| formula | space group | system | functional | remark | result |
|---|---|---|---|---|---|
| dissociation of adsorbed CH2C(CH2)CH2O into adsorbed CH2C(CH2)CHO and H on Ru(10-11) | - | - | optB88-vdW//rev-vdW-DF2 | not checked against measurements | reaction energy (each species adsorbed separately) -0.49 eV |
| pyridine adsorbed on α-cristobalite SiO2(101) with 4.9 F per nm² | - | molecularly adsorbed at 0.61 per nm² | r²SCAN+rVV10 | not checked against measurements | adsorption energy (negative if bound) -0.62 eV |
| bare Cu(111) | - | reaction HfCp(NMe2)3 → C11H22HfN3* + H* (by C-H scission; HfCp(NMe2)3 = (cyclopentadienyl)tris(dimethylamido)hafnium) at a full inhibitor layer of ethanethiol (bound by EtSH → C2H5S* + ½ H2; 6.1 per nm²), less one molecule per cell,, 1.48 nm² cell | r²SCAN+rVV10 | not checked against measurements; the inhibitors move aside, over an unknown barrier | transition-state energy (relative to the separated reactants) 0.84 eV; activation barrier (from the adsorbed state) 1.62 eV; shift of the transition-state energy by the inhibitor (inhibited less uninhibited surface, each at its best site) 1.48 eV |
| first intermediate in the aqueous cleavage of the Si-N bond of Si(OH)3-NHSiH3 (a cluster model of silicon nitride) by acid hydrolysis with H3O⁺ | - | 3 further explicit waters, etchant at 1 mol/L, associative path; at this point: adduct | B3LYP-D4/C-PCM | - | Si-N distance (bond to the leaving group) 1.941 Å |
| orthorhombic nickel monosilicide (NiSi) | Pnma, #62 | unsupported 3.06-nm-thick nanosheet with (001) faces, made, [010] transport at 300 K, 44 atomic layers, two Si-terminated surfaces with an as-cut outer Si–Ni interlayer distance of 0.59 Å | RPBE on rescaled r²SCAN geometries | not checked against measurements; a slightly lower magnetic state may exist | ballistic conductance per width 20.5 G₀/nm; ballistic conductance per cross-sectional area 0.511 ×10¹⁵ S/m²; ratio to the bulk's ballistic conductance per area 0.907; ratio to the bulk's conductivity (at the same constant relaxation time) 0.770 |
| RuAl | Pm-3m | free-standing 1.05 nm thick (110) film, 5 atomic layers, with 7.9 O atoms/nm² adsorbed in an ordered layer on the top face, 300 K, current along [001] | r2SCAN | not checked against measurements; magnetic here, unlike the bulk, perhaps spuriously; functionals differ widely on its moments | ballistic conductance per width 13.8 G₀/nm; ballistic conductance per cross-sectional area 1.02 ×10¹⁵ S/m²; ratio to the bulk's ballistic conductance per area 0.802; ratio to the bulk's conductivity (at the same constant relaxation time) 0.591; share of the ballistic conductance in the majority spin channel 45 %; ratio to the clean film's ballistic conductance (along the same crystal direction) 0.903 |
| gaseous AsH(NEtMe) | - | name: (ethylmethylamido)hydridoarsenic | ωB97M-V//ωB97X-D3(BJ) | not checked against measurements | adiabatic ionization energy 6.66 eV |
| cubic molybdenum (Mo) | Im-3m, #229 | unsupported 2.28-nm-thick nanosheet with (111) faces, made, 25 monolayers | r2SCAN | - | density of states at the Fermi level 0.660 states/(eV atom) |